Calculated properties

- SiH2I adsorbed on Si-terminated PtSi(011) (axes b < a < c) precovered with 3.8 CH3 per nm², 1.58 nm² cell: RPBE//rev-vdW-DF2 (remark: the same calculation in rev-vdW-DF2 missed its lab check on clean surfaces) E$_{f}$ [SiH$_{4}$(g)/HI(g)/H$_{2}$(g) reference] -1.11 eV, change in E$_{ads}$ with respect to the pristine surface (positive = less strongly bound) 0.11 eV
- a Si vacancy near the interface of SiO2 on Si0.5Ge0.5(001) strained to Si, 0.6 Å into the amorphous SiO2 from interface 1, at a site bonded to 1 Ge + 2 O + 1 Si, Fermi level at the VBM of Si0.5Ge0.5, against Si: r2SCAN (remark: one site in one model; its rebonding leaves an atom further out short of a bond; not converged with the cell's size; not checked against measurements) defect formation energy E$_{f}$ for q = 0 1.66 eV, defect formation energy E$_{f}$ for q = -1 1.49 eV, defect formation energy E$_{f}$ for q = -2 1.89 eV
- CH$_{2}$C(O)CHC(CH$_{2}$)O on Ir(100): RPBE//rev-vdW-DF2 (remark: the same calculation in rev-vdW-DF2 missed its lab check) E$_{f}$ [CH$_{4}$(g)/H$_{2}$O(g)/H$_{2}$(g) reference] 6.58 eV
- SiH$_{2}$I* on Si-terminated IrSi(011) (b < a < c) at a preadsorbed Si coverage of 7.6 nm⁻², in-plane cell area 1.57 nm²: r2SCAN+rVV10//rev-vdW-DF2 (remark: the same calculation in rev-vdW-DF2 missed its lab check on clean surfaces) E$_{f}$ [SiH$_{4}$(g)/HI(g)/H$_{2}$(g) reference] -1.71 eV
- V_Ge near the interface of HfO$_{2}$/SiO$_{2}$ on Si$_{0.75}$Ge$_{0.25}$(001) strained to Si, 1.7 Å into the Si0.75Ge0.25 from interface 4, the lower (001) face of Si0.75Ge0.25 against SiO2, at a site bonded to 4 Si, Fermi level at the VBM of Si0.75Ge0.25, against Ge: HSE06 (remark: one site in one model; includes a wider rearrangement of the stack; the defect moves or rebonds away from this site; not checked against measurements) defect formation energy E$_{f}$ for q = 0 1.06 eV, defect formation energy E$_{f}$ for q = -1 2.34 eV
- interstitial Si near the interface of HfO2/SiO2 on Si(001), 2.6 Å into the amorphous SiO2 from interface 1, the upper (001) face of Si against SiO2, bonded to 2 O at charge +2, bonded to 1 O + 2 Si at charge -2, Fermi level at the VBM of Si, against Si: HSE06 (remark: one site in one model; includes a wider rearrangement of the stack; the defect moves or rebonds away from this site; not converged with the cell's size; not checked against measurements) defect formation energy E$_{f}$ for q = -2 4.54 eV
- As vacancy near the interface of pseudomorphic In$_{0.5}$Al$_{0.5}$As on In$_{0.5}$Ga$_{0.5}$As(001), 3.7 Å into the In0.5Ga0.5As from interface 1, at a site bonded to 2 Ga + 2 In, Fermi level at the VBM of In0.5Ga0.5As, against grey As: HISS (remark: one site in one model; the defect moves or rebonds away from this site; not converged with the cell's size; not checked against measurements) defect formation energy E$_{f}$ for q = -3 6.88 eV
- Al(N(CH3)2) adsorbed on Al-terminated D023-ZrAl3(110): RPBE//rev-vdW-DF2 (remark: the same calculation in rev-vdW-DF2 missed its lab check) reaction energy to form it from solid aluminum and gaseous CH$_{4}$, NH$_{3}$ and H$_{2}$ 1.86 eV